DFT results

Ge [Fd-3m], Ag on Ge's site at the perfect screw dislocation, Burgers vector 1/2⟨110⟩, line along ⟨110⟩, core structure: glide set, reconstructed with a double period, one defect per 16.1 Å of line | r²SCAN (remark: this method missed its lab check in Si) | segregation energy to the dislocation with EF at VBM + 0.05 eV, sign chosen so that positive means attraction: 1.38 eV | segregation energy to the dislocation with EF at VBM + 0.15 eV, sign chosen so that positive means attraction: 1.39 eV
Si (silicon) [#227], undissociated screw dislocation with interstitial La at its core,, Burgers vector 1/2⟨110⟩, line along ⟨110⟩, core structure: glide set, reconstructed with a double period, one defect per 15.4 Å of line | HSE06 on r2SCAN geometries (remark: the same calculation in r2SCAN missed its lab check; the clean core has a lower form, which was corrected for) | dislocation binding energy of the defect with charge +1, positive if attractive: 3.41 eV | dislocation binding energy of the defect with charge 0, positive if attractive: 3.37 eV
GaAs (gallium arsenide) [#216], H_i at the Ga core of the full 60° dislocation, Burgers vector 1/2⟨110⟩, line along ⟨110⟩, glide plane (111), core structure: glide set, with a 5/7 ring and a single period, one defect per 16.0 Å of line | r²SCAN (remark: this method missed its lab check in Si; includes the potential of a charged line, which depends on the cell) | binding energy to the dislocation (positive = attractive) for a mid-gap Fermi level, charge state -1 at the core and +1 in the bulk: 1.29 eV | dislocation binding energy of the defect with charge +1, positive if attractive: 0.63 eV | dislocation binding energy of the defect with charge -1, positive if attractive: 1.74 eV
SiC (silicon carbide) [#216], C vacancy at the Si-core 30° Shockley partial, Burgers vector 1/6⟨112⟩, line along ⟨110⟩, glide plane (111), core structure: glide set, with its core atoms paired along the line, one defect per 12.3 Å of line | dielectric-dependent r2SCAN hybrid on r2SCAN geometries (remark: the same calculation in r2SCAN missed its lab check in Si) | binding energy to the dislocation (positive = attractive) for a mid-gap Fermi level, charge state +1 at the core and +2 in the bulk: 1.17 eV
InP [F-43m], interstitial Li at the In core of the 90° Shockley partial, Burgers vector 1/6⟨112⟩, line along ⟨110⟩, glide plane (111), core structure: glide set, with the double-period reconstruction, one defect per 16.7 Å of line | r²SCAN (remark: this method missed its lab check in Si; includes the potential of a charged line, which depends on the cell) | segregation energy to the dislocation with EF at VBM + 0.54 eV, sign chosen so that positive means attraction: 0.35 eV | segregation energy to the dislocation with EF at VBM + 1.03 eV, sign chosen so that positive means attraction: 0.35 eV
GaP [F-43m], As on Ga's site at the P core of the 90° Shockley partial, Burgers vector 1/6⟨112⟩, line along ⟨110⟩, glide plane (111), core structure: glide set, with the double-period reconstruction, one defect per 15.4 Å of line | r²SCAN (remark: this method missed its lab check in Si; includes the potential of a charged line, which depends on the cell) | binding energy to the dislocation (positive = attractive) for a mid-gap Fermi level, charge state -2 at the core and +1 in the bulk: 1.81 eV | dislocation binding energy of the defect with charge -1, positive if attractive: 2.47 eV